cadmium(II) fluoride [Pbcn] was studied in PBE, where its frequency of the lowest Γ-point optical mode (negative values denote imaginary frequencies) equals 65.36 cm^-1, its mean clamped-ion dielectric constant equals 2.590 and its long-wavelength index of refraction (isotropic average) equals 1.609. In the lab, CdF2 (Fm-3m) shows a refractive index of 1.53 (at 5500 nm). In the lab, CdF2 (fluorite, Fm-3m) shows an electronic permittivity of 2.4.